## theta-Al2O3, H_i, charge +1, Cs symmetry, atom: the defect's H, with 1 O as neighbours
r²SCAN results
distance H···O (to the nearest acceptor that the O-H faces): 2.16 Å
distance O···O (to the nearest acceptor that the O-H faces): 2.92 Å
angle O-H···O (to the nearest acceptor that the O-H faces): 134 degrees

## ferroelectric orthorhombic HfO2, (H_i + O_i) complex, net charge -1, oxygen site of coordination number 3, defect symmetry C1
r²SCAN results
distance H···O (to the nearest acceptor that the defect's H faces): 1.604 Å
bond length O-H (at the defect): 0.985 Å
net spin moment: 0 μB